- SmPtSn (space group P-62m): DFT-r2SCAN imaginary dielectric function ε2 (interband only) at 3 eV 18, imaginary dielectric function ε2 (interband only) at 5 eV 9.2
- tetragonal MgMnWO6 (space group #102): r²SCAN+U volume 10 A^3/atom
- triclinic Sr3LaMn2W2O12 (space group #1): r²SCAN+U shifted to the HSE06 gap 589 nm refractive index for polarization 21° off the c-axis 2.29, refractive index n at 46° from [100] (λ = 589 nm) 2.34, 589 nm refractive index along an indicatrix axis inclined at 45° to b 2.48
- orthorhombic ZrNiP2 (space group #62): DFT-r2SCAN distance between the nearest nickel and phosphorus atoms 2.24 Å, distance between the nearest zirconium and phosphorus atoms 2.68 Å